Formula  Symmetry  System  Functional  Remark  Result
ZB gallium arsenide  -  Ga_As defect, most stable geometry for each charge state  HSE06  the spin is unsure  transition level above the valence band top at a hydrostatic volume change of -1.5% (0/-1) 0.446 eV; transition level above the valence band top at a hydrostatic volume change of +1.5% (0/-1) 0.490 eV; transition level above the valence band top at +2% biaxial strain in the (001) plane in the most favourable orientation (0/-1) 0.342 eV; transition level above the valence band top at -1% strain under uniaxial stress along [110] in the most favourable orientation (0/-1) 0.404 eV; transition level above the valence band top at +1% strain under uniaxial stress along [110] in the most favourable orientation (0/-1) 0.448 eV
wurtzite GaN with Gd on 33.3% of the cation sites  -  (0001) film at -2% biaxial strain, one quasi-random Ga32Gd16N48 cell, uniform polarization reversal through the layered hexagonal structure  PBEsol  not checked against measurements  switching barrier 388.9 meV per formula unit; energy of the reversed state relative to the start, with the dopants left in place 2.9 meV per formula unit
reactant complex of the gas-phase ligand exchange W((CH3)3CN)2(N(CH3)2)2 + AlH3 → WH((CH3)3CN)2(N(CH3)2) + AlH2(N(CH3)2)  -  multiplicity: singlet  PBE0-D3(BJ)//ωB97X-D3(BJ)  not checked against measurements  enthalpy at 298 K relative to the separated reactants -147.5 kJ/mol
adsorbed layer of CH₃O on Al-terminated Ni₂Al₃(101̄1)  -  A = 1.21 nm²  RPBE//rev-vdW-DF2  not checked against measurements; the surface itself rearranges  mean formation energy per adsorbate (8.3 per nm², against CH4(g), H2O(g) and H2(g)) 0.43 eV; mean formation energy per adsorbate (9.1 per nm², against CH4(g), H2O(g) and H2(g)) 0.55 eV; mean formation energy per adsorbate (10.8 per nm², against CH4(g), H2O(g) and H2(g)) 0.81 eV
Ta2Si  I4/mcm  free-standing 0.49 nm diameter [001] nanowire, 6 atoms per repeat, as Ta4Si2  RPBE on rescaled r2SCAN geometries  run without spin, though it may be magnetic  density of states at the Fermi level 0.963 states/(eV atom)
Al₀.₇₅Sc₀.₂₅N:Zr with compensating cation vacancies, layered hexagonal with the layers fixed flat, cation-site fractions 6.25% Zr and 2.08% vacant  -  lattice-matched in plane to wurtzite (0001), biaxially strained by -2%, one SQS supercell (Al₃₂Sc₁₂Zr₃N₄₈)  HSE06 on r2SCAN+rVV10 geometries  this method missed its lab check  calculated band gap (counting any defect levels) 2.74 eV
hydroxylated (001) surface of monoclinic HfO₂ with 7.6 bridging OH groups per nm²  -  surface Hf atom (bonded to 6 O, and to C of the adsorbate; 1.1 Å below the adsorbate-free surface's top heavy atom) beside intact adsorbed CO, coverage 0.95 × 10¹⁴ cm⁻²  r2SCAN ΔSCF on r2SCAN+rVV10 geometries  its lab check passed, but had no case like this; less sure for a transition metal in a compound  core-level Hf 4f7/2 binding-energy shift (relative to the substrate's own line) 0.04 eV; initial-state part of the Hf 4f7/2 shift (relative to the substrate's own line) -0.17 eV; final-state (screening) part of the Hf 4f7/2 shift (relative to the substrate's own line) 0.21 eV
additional rhodium atom in the amorphous Ga₂O₃ matrix  -  most stable site in each amorphous cell, cell-averaged  HSE06 on r2SCAN geometries  not checked against measurements; a learned potential made the glass  transition level above valence band (+3/+2) 1.59 eV; transition level above valence band (+2/+1) 2.54 eV
aqueous cleavage of the Si-O bond of Si(OH)3-OPO(OH)2 (a cluster model of phosphosilicate glass) by HO2⁻ (keeping its O-O bond)  -  associative pathway, 3 additional explicit waters, etchant concentration 1 mol/L  ωB97M-V/C-PCM//B3LYP-D4  this method missed its lab check  Gibbs energy of the reactant complex relative to the separated reactants (25 °C) -97.2 kJ/mol; Gibbs energy of the first transition state relative to the separated reactants (Si-O forms and 2 H transfers, 25 °C) -27.4 kJ/mol; Gibbs energy of the intermediate relative to the separated reactants (adduct, 25 °C) -63.4 kJ/mol; Gibbs energy of the second transition state relative to the separated reactants (Si-O breaks, 25 °C) -45.2 kJ/mol; Gibbs energy of the product complex relative to the separated reactants (25 °C) -79.9 kJ/mol
hydrolysis of the Ge–O bond in the GeO₂ cluster model Ge(OGeH₃)₂(OH)-OGeH₃ by H2O in aqueous solution  -  alternative associative route rather than the lowest found, in neat water with 3 additional explicit waters  ωB97M-V/SMD//B3LYP-D4  this method missed its lab check  Gibbs energy barrier at 25 °C (largest rise from the reactants or any minimum reached first) 68.1 kJ/mol
BPSG oxide with atomic ratios B/Si = 3/14 and P/Si = 2/14 (simulation cell Si₂₈B₆P₄O₇₅)  -  reaction B-O + HBr → B-Br + H-O of one molecule with one B-O bond, initial state with the molecule next to a single representative bond, d(B–O) = 1.38 Å, ∠B–O–P = 142°, attacked B bonded to 3 O, leaving O to 1 B + 1 P  r2SCAN+rVV10  the glass is a bond-switching model  distance from the attacked B to the leaving O 1.38 Å; distance from the attacked B to the molecule's Br 4.55 Å; distance from the molecule's Br to the transferred H 1.43 Å; distance from the leaving O to the transferred H 3.38 Å
interstitial oxygen near the interface between amorphous HfO₂ and the underlying amorphous Al₂O₃  -  within amorphous Al₂O₃, 1.5 Å off interface 1, attached to 2 O in charge state q = +2, to 2 Al and 1 Hf in charge state q = -2  r2SCAN  one site in one model; shallow levels aren't counted  stable charge with the Fermi level at the VBM of amorphous HfO2 0.00 e; stable charge with the Fermi level at the CBM of amorphous HfO2 -2 e
amorphous InGaZnO4 with 6.9 OH per nm²  -  band of the O-H stretch of weakly hydrogen-bonded OH bonded to two Zn (one mode per cell) at the reacting site before the step O-H* + O-MoO2Cl* → (O)2MoO2* + HCl (earlier: MoO2Cl2 binds at O-H and loses Cl as HCl), 1.2 nm² cell  PBEsol  one small patch, and a learned potential made the glass  mean length of the stretching bonds 0.977 Å
gaseous SiCl3(OCH2CF3)  -  name: trichloro(2,2,2-trifluoroethoxy)silane  binary-encounter-Bethe (BEB) theory on Hartree-Fock orbitals with an ωB97M-V threshold  this method missed its lab check  peak total electron-impact ionization cross section 17.7 Å²
H-saturated Si(100)-2×1 (two H per dimer, one on each Si)  -  reaction Si-H* + WCl5 → Si-WCl4* + HCl (ligand exchange on a hydrogen-ended surface), simulation cell of area 1.18 nm²  HSE06-D3(BJ)//r2SCAN+rVV10  not checked against measurements  activation barrier (from the adsorbed state) 0.98 eV; transition-state energy (relative to the separated reactants) -0.08 eV; reverse barrier (from the adsorbed products) 0.42 eV; overall barrier (largest rise from any state to a later one, desorption included) 0.98 eV
reaction AlH3(N(CH3)3)* → AlH3* + N(CH3)3* on Al/Sc-terminated Al3Sc(111) precovered with 2.5 acac per nm²  -  2.03 nm² cell, acac: acetylacetonate  rev-vdW-DF2  this method missed its lab check on clean surfaces' barriers; the barrier may be too high, as the path starts above the reactants' lowest state; the clean surface's cell may differ in width  energy of the transition state less that on the clean surface, both relative to the gas 1.27 eV